First-principles data

Formula; Space group; System; Theory; Remark; Result
Sc₂S₂Se (100) surface; Immm; 7.4 Å thin film; HSE12s; doubtful: it includes the strain energy of another functional's geometry; γ_surf 1.00 J/m²
Hf4GaSnN2; P-6m2; (11-20) surface, 8.0 Å film; WC; doubtful: it includes the strain energy of another functional's geometry; γ_surf 1.98 J/m²
ScPdGa (001) surface; Pnma; 3.7 Å thin film; r²SCAN+SOC; -; γ_surf 1.77 J/m²
HfFeNiSi₂ (100) surface; I4̄m2; 7.4 Å thin film; BEEF-vdW; doubtful: it includes the strain energy of another functional's geometry; γ_surf 2.52 J/m²
K₂Al₂Se₃S; P1; -; r²SCAN; -; average electron effective mass 0.29 m_e
Ba7Al13; P-3m1; K substituting for Ba (site 2 of 4), 1 in 14; GGA-PBEsol; -; energy of substitution 1.27 eV
PtAgCu₆; P4/mmm; neutral Pt(Ag) center, relative to the pure elements, supercell of 32 atoms; GGA-PBEsol; -; E_f -0.89 eV
Ti₄Mo₄C₃N₅; P3m1; -; MACE-MPA-0 (machine-learned potential); -; incompressibility 334 GPa
Hf₃RhCu₂Al₃; P31m; Ru(Rh) center, substitution level 1/6; r²SCAN; -; "unit cell dimension a 6.474 Å; c lattice constant 4.057 Å; ⟨d⟩ from the doped site to its 9 NNs 2.622 Å; relative change in volume per atom 0.070 %"
CoCu3Al; I4mm; -; DFT-LDA; doubtful: it includes the strain energy of another functional's geometry; formation energy 0.03 eV atom⁻¹
Ti2InN; P63/mmc; Be substituting for In, 1 in 8; r²SCAN; -; energy of substitution 0.93 eV
Ca₂RhPdSn₄; Amm2; neutral Rh(Sn) center (next to 5 Ca, 2 Pd, 1 Rh and 4 Sn), simulation box of 32 atoms; optB88-vdW; -; density of states within about 0.4 eV of the Fermi energy 0.452 states/eV per atom